First-principles data

DFT-PBEsol gives PdNi3Ge2Si2 in Pm, No. 6 a density of states within about 0.2 eV of the Fermi level of 0.298 states/eV per atom.
DFT-PBE gives VZr2TaSi4 in Pmmm, No. 47 a density of states within about 0.2 eV of the Fermi level of 0.502 states/eV per atom.
DFT-PBEsol predicts that Fe2Ni in P-3m1, No. 164 (biaxial ε_∥ = +0.75%, (10-10) plane) has a density of states within about 0.2 eV of the Fermi level of 1.285 states/eV per atom, a mean Fermi velocity of 2.587 10⁵ m/s, a spin polarisation near the Fermi level of -55.15 %, a largest spin moment on one atom of 2.445 μB, an energy relative to the unstrained cell of 1.049 meV/atom and a mean in-plane stress, positive in tension of 2.269 GPa.
WC gives MoC2 in P6222 a density of states within about 0.2 eV of the Fermi level of 0.335 states/eV per atom.